Simulation summary

HSE06 on r2SCAN geometries gives an O atom (bonded to 2 In and 1 Zn; 3.73 Å from the defect) at interstitial H (charge -1; as a hydroxyl; nearest metals Zn at 2.3 Å, Zn at 2.6 Å, Zn at 2.6 Å, In at 2.7 Å and Zn at 2.9 Å) in InGaZnO4 (amorphous, quench rate = 3 K/ps) (remark: such values missed their lab check; a learned potential made the glass; metals trap two of the electrons, and in HSE06 such forms are almost never as stable as charge +1; includes a lasting rearrangement of the glass) a ¹⁷O quadrupolar coupling constant C_Q of 5.00 MHz.